We ran DFT (PBEsol) on TiTa2Mo (F-43m) (remark: without LO-TO splitting) and found that its ω$_{max}$(Γ) is 230 cm^-1. When tetragonal AgHfTi (I4mm) is calculated with DFT (PBEsol) (remark: without LO-TO splitting), the ω$_{max}$(Γ) is 248 cm^-1. When monoclinic C$_{3}$H$_{9}$ISn (P2$_{1}$/m) (at 3 GPa) is calculated with r²SCAN+D3(BJ) (remark: without LO-TO splitting), the ω$_{max}$(Γ) is 3206 cm^-1. When MgHg4STe4 (Imm2) is calculated with PET-OMAD-S (machine-learned potential) (remark: without LO-TO splitting), the ω$_{max}$(Γ) is 308 cm^-1. When monoclinic Co$_{3}$Ge$_{2}$Ni$_{3}$Si$_{4}$ (Pm) is calculated with MACE-MPA-0 (machine-learned potential) (remark: without LO-TO splitting), the ω$_{max}$(Γ) is 332 cm^-1. When tetragonal Ag$_{2}$Bi$_{2}$CuFeO$_{8}$ (P$\bar{4}$) is calculated with DFT (PBEsol) (remark: without LO-TO splitting), the ω$_{max}$(Γ) is 577 cm^-1. We ran MACE-MPA-0 (machine-learned potential) on Ta2MoPt (P4/mmm) (remark: without LO-TO splitting) and found that its ω$_{max}$(Γ) is 180 cm^-1. When TaPd5Si (P4/mmm) is calculated with hybrid DFT (HSE06) (remark: without LO-TO splitting), the ω$_{max}$(Γ) is 352 cm^-1.